{"compound": "NiAl", "space_group": "Pm-3m, #221", "system": "boron atoms randomly occupying aluminum lattice sites, Al-site fraction 6%, overall site fraction 2.8/100", "method": "LDA on PBEsol geometries", "remark": "many defects may have changed form on relaxing", "density of states at the Fermi level [states/(eV atom)]": 0.38}
{"compound": "ordered Mg0.5Zn0.5O", "space_group": "Pmc21, #26", "system": "substitutional Co on the Zn site (Co_Zn), chemically ordered alloy", "method": "DD-RSH-CAM", "remark": "this method missed its lab check on levels", "emission width at 300 K (electron capture at charge +1) [eV]": 0.78}
{"compound": "surface reaction C2(ad) → 2 C(ad) on the (Al,Ru)-terminated RuAl(110) slab", "method": "harmonic transition-state theory on optB88-vdW//rev-vdW-DF2", "remark": "the same calculation in rev-vdW-DF2 missed its lab check on barriers", "log10 of the forward rate constant in s⁻¹ (200 °C)": 0.5, "log10 of the forward rate constant in s⁻¹ (300 °C)": 2.7, "log10 of the forward rate constant in s⁻¹ (400 °C)": 4.2, "log10 of the backward rate constant in s⁻¹ (300 °C, per site at unit coverages)": -4.1}
{"compound": "ScF3(100) (5-fold-coordinated site)", "system": "ligand transfer F* + AlCl(CH3)2 → CH3* + AlFCl(CH3), which hands CH3 to a top Sc atom (originally bonded to 5 F; already with 2 CH3 in place of as many F), lateral cell area of 1.62 nm²", "method": "r2SCAN+rVV10", "remark": "not checked against measurements; other bonds change too; the product has a lower form", "reaction energy (from the separated reactants to the separated products) [eV]": 1.38, "desorption energy of the gaseous product [eV]": 1.23}
{"compound": "Si0.5Ge0.5(100) with Si–OH and Ge–H on each dimer, the two orientations alternating along the row", "system": "recoil ejection of GeH from the surface, outward-normal kick to GeH (3× Ge-Si surface bonds, Ge at −2.14 Å relative to the highest atom), 1.22 nm² cell area, 0 K, one trajectory, 8.597 eV recoil, fragment comprising the kicked atoms and ligands that remained bound to them, less any that dissociated", "method": "r2SCAN molecular dynamics", "rise of the departing fragment (at 11.8 fs) [Å]": 0.55, "rise of the departing fragment (at 23.8 fs) [Å]": 1.05, "rise of the departing fragment (at 37.3 fs) [Å]": 1.51, "rise of the departing fragment (at 56.15 fs) [Å]": 2.01, "rise of the departing fragment (at 81.43 fs) [Å]": 2.51, "rise of the departing fragment (at 112.32 fs) [Å]": 3.01}
{"compound": "HfSiO4", "space_group": "I41/amd, #141", "system": "substitutional N on the O site (N_O), spin magnetic moments of 1 and 0 μB in charge states +2 and +1, respectively, metastable in charge state +2", "method": "DD-r2SCAN", "remark": "one charge is never the lowest (negative U); the same atoms are lower as another defect; the spin is unsure; such barriers missed their lab check, and real ones can be far lower", "Marcus capture barrier (hole capture at charge +1) [eV]": 0.01}
{"compound": "interstitial H near the interface of amorphous Al2O3 on ZnO(11-20)", "system": "in ZnO, 2.3 Å from interface 1, +1 charge state attached to 1 O, -1 charge state attached to 2 Zn", "method": "DFT-HSE06", "remark": "one site in one model; this method missed its lab check", "isotropic H-1 hyperfine coupling of the atom with the most spin (charge state 0) [MHz]": 1138.3}
{"compound": "protolysis reaction ZrCl4(g) + (CH3)2NNH2(g) → Zr(CH3N(CH3)NH)Cl3(g) + HCl(g)", "method": "CCSD(T)//ωB97X-D3(BJ)", "remark": "the same calculation in ωB97M-V missed its lab check on activation energies; its basis overbinds saddles with such heavy atoms, so the barrier is probably too low", "activation enthalpy at 298 K (from separated reactants, singlet path) [kJ/mol]": -0.8}
{"compound": "thermal ALD of W on W(110) from WH2Cp2, then O2, then NH3", "system": "doses: 10 Pa for 2 s then 100 Pa for 10 s then 100 Pa for 10 s, with 5 s purges", "method": "a mean-field microkinetic model on rev-vdW-DF2 (worse than guessing on published processes)", "remark": "this model missed its lab check; the precursor already loosens a ligand as it lands; the model has no sink for the precursor's carbon, so any that stays limits growth; saturation is unsure, as dense layers rebuild the surface; rests on which adsorbates are assumed to crowd each other; the precursor may go on decomposing, so the real window may end far lower; the film may be impure", "lowest temperature of the ALD window (scanned from 50 to 400 °C) [°C]": 300}
{"compound": "(101) surface of α-cristobalite SiO2 with 4.9 F/nm²", "system": "etch step (*O)SiF3 + Cl(g) → *O• + SiClF3(g) (Cl• breaking the last Si-O back bond, from the Si side; once the site has reacted with 2 HF), lateral cell area of 1.63 nm²", "method": "transition-state theory on HSE06-D3(BJ)//r2SCAN+rVV10", "remark": "this method missed its lab check on barriers; semilocal DFT tends to lower or remove radicals' barriers", "log10 of the rate constant of crossing the barrier in s⁻¹ (from the adsorbed state, 25 °C)": -14.6, "log10 of the rate constant of crossing the barrier in s⁻¹ (from the adsorbed state, 250 °C)": -2.8}
{"compound": "monoclinic ZrO2", "system": "substitutional W on the Zr site (W_Zr), charge 0, spin 1, about C1 symmetry, nucleus: Zr with 7 O at 2.06 to 2.26 Å, 3.45 Å from the atom with the most spin", "method": "DD-PBE0 on HSE06 geometries", "remark": "not checked against measurements", "quadrupole coupling eQVzz/h of ⁹¹Zr [MHz]": -22.5}
{"compound": "Ge(111):H (1 H per top Ge)", "system": "etch step (*Ge)SiBr3 + H2O(g) → *GeH + SiBr3(OH)(g) (H2O breaking the last Si-Ge back bond), periodic slab with a lateral area of 1.25 nm²", "method": "rev-vdW-DF2//r2SCAN+rVV10", "remark": "not checked against measurements", "adsorption energy before reaction (negative if bound) [eV]": -0.20, "reaction energy (from the separated reactants to the separated products) [eV]": -0.17, "reaction energy (from the separated reactants to the adsorbed products, before desorption) [eV]": -0.52, "desorption energy of the gaseous product [eV]": 0.35}
{"compound": "gaseous PtMe(PMe3)", "system": "name: methyl(trimethylphosphine)platinum", "method": "ωB97M-V//ωB97X-D3(BJ)", "remark": "not checked against measurements", "adiabatic electron affinity [eV]": 1.51}
{"compound": "Al at the coincidence interface of Cu(111) with two sheets of 2H-MoS2", "system": "area per solute 1.04 nm², supercell with 19:12 surface cells, rotation angle 6.6°, in-plane strains in MoS2 of -0.2% and -0.2%", "method": "rev-vdW-DF2", "remark": "the same calculation in r2SCAN missed its lab check; an idealized interface, with no sites tried inside the MoS2", "Rice-Wang change in the work of separation per solute atom (negative if embrittling) (solute on the Cu fracture surface) [eV]": -0.19}
{"compound": "clean Ir(111)", "system": "band of the torsion of CH3 bonded to N (4 modes per cell) at the reacting site after the step Hf(NMe2)4 → Hf(NMe2)3* + NMe2*, lateral cell size 1.0 nm²", "method": "rev-vdW-DF2", "remark": "such values missed their lab check in r2SCAN+rVV10; the product may have lower forms", "harmonic wavenumber (intensity-weighted mean) [cm-1]": 306}
{"compound": "otherwise H-covered Si(110)", "system": "band of the symmetric stretch of H bonded to B and Ge (one mode per cell) at the reacting site after the step B2H6(g) → BH3* + BH3(g) (at two bonded surface atoms (bare Ge and bare Ge)), 1.3 nm² cell", "method": "r2SCAN+rVV10", "remark": "not checked against measurements; the product may have lower forms", "infrared intensity (per cell, field normal to the surface) [km/mol]": 0.1}
{"compound": "acidic Sc–O hydrolysis (cluster: Sc(OH)F(H2O)-OSc(OH)2(H2O), model for: Sc2O3, etchant: aq. H3O⁺)", "system": "with 3 extra water molecules treated explicitly, 1 mol L⁻¹ etchant, via hydrolysis", "method": "B3LYP-D4/C-PCM", "remark": "this method missed its lab check; the metal has fewer neighbors than in many solids, so may react far more easily than its film; the metal may hold too few waters; ωB97M-V's barriers on metals are below measured ones; forms with a further bridge, which can be much lower, were left out", "Gibbs energy rise at 25 °C (between the two points that set ωB97M-V's barrier) [kJ/mol]": 40.2}
{"compound": "the reaction Hf(N(CH3)2)CpN* → HfCpN* + N(CH3)2* on Hf/N-terminated HfN(100)", "method": "optB88-vdW//rev-vdW-DF2", "remark": "the same calculation in rev-vdW-DF2 missed its lab check", "activation barrier from the adsorbed reactant [eV]": 1.37}
{"compound": "InGaZnO4", "space_group": "P2/m, #10", "system": "Sn–vacancy complex (Sn_Ga–V_Zn), ordered cations, spin moment of 1 μB in the +2 charge state and 0 μB in the +1 charge state", "method": "DD-r2SCAN", "remark": "one charge is never the lowest (negative U); such values missed their lab check", "relaxation energy (charge +2, from the geometry of charge +1) [eV]": 1.46, "Huang Rhys factor (charge +2, from the geometry of charge +1)": 40, "effective phonon energy (charge +2, along the +2/+1 configuration coordinate) [meV]": 33, "relaxation energy (charge +1, from the geometry of charge +2) [eV]": 1.65, "Huang Rhys factor (charge +1, from the geometry of charge +2)": 43, "effective phonon energy (charge +1, along the +2/+1 configuration coordinate) [meV]": 35}
{"compound": "a-In-Zn-O (cation ratio In:Zn = 5:1)", "system": "Zn atom (neighbours O at 1.94, 2.04, 2.11 and 2.43 Å; H at 1.75 Å; nearest metal In at 3.07 Å; 1.75 Å from the defect) at an O vacancy with one H 3.4 Å away (charge -1; as H on metal; the missing O was bonded to 3 In and 1 Zn; the metals nearest to the vacant site are In at 1.7 Å, In at 2.0 Å, In at 2.4 Å, In at 2.5 Å and Zn at 3.7 Å)", "method": "LAK on r2SCAN geometries", "remark": "such values missed their lab check; a learned potential made the glass; the structure isn't a minimum in HSE06; it may ionize in a larger cell; metals trap two of the electrons, and in HSE06 such forms are almost never as stable as charge +1", "quadrupole coupling C_Q of ⁶⁷Zn [MHz]": -22.8, "field-gradient asymmetry η": 0.81}
{"compound": "Cu", "space_group": "Fm-3m, #225", "system": "antimony impurity atom on the (111) facet, surface: vicinal (332) (unreconstructed), step: B (close-packed, triangular microfacet), terrace width: 11.7 Å, line density: 1 Sb/7.6 Å of step, site: substitutional Sb_Cu (top layer, mid-terrace)", "method": "DFT-PBEsol", "height above the unrelaxed terrace [Å]": 0.50, "shortest Sb-Cu distance [Å]": 2.62}
{"compound": "CH2C(CH2)NC(CH2)N* → CH2C(CH2)N* + CH2CN* on the Ni/Si-terminated NiSi(010) surface (b < a < c)", "method": "harmonic transition-state theory on r2SCAN+rVV10//rev-vdW-DF2", "remark": "the same calculation in rev-vdW-DF2 missed its lab check on barriers; the surface itself rearranges; the barrier may be too low, as DFT didn't follow the whole path", "log10 of the forward rate constant in s⁻¹ (200 °C)": 8.5, "log10 of the forward rate constant in s⁻¹ (300 °C)": 9.5, "log10 of the forward rate constant in s⁻¹ (400 °C)": 10.2}
{"compound": "monoclinic Ga2O3", "system": "Ti–vacancy complex (Ti_Ga–V_O), mean bond lengths 2.00 Å to the 6 O neighbours of the Ga site and 1.87 Å to the 3 Ga neighbours of the O site, net magnetization 1 μB at charge +2 and 0 μB at charge +1, metastable configuration of charge +2", "method": "DD-r2SCAN", "remark": "one charge is never the lowest (negative U); the pair isn't bound at some charges", "mass-weighted displacement ΔQ between the charge states (+2/+1) [amu^½ Å]": 3.65, "largest displacement of an atom between the charge states (+2/+1) [Å]": 0.27}
{"compound": "interstitial O near the interface of SiO2 on the polar faces of 4H-SiC", "system": "4.6 Å into 4H-SiC from interface 1, Si face (0001) of 4H-SiC against SiO2, bonded to 1 C + 1 Si at charge 0 and to 3 Si at charge -2", "method": "DFT-r2SCAN", "remark": "one site in one model; the same calculation in HSE06 missed its lab check", "transition level above valence band of 4H-SiC (0/-2) [eV]": 2.46}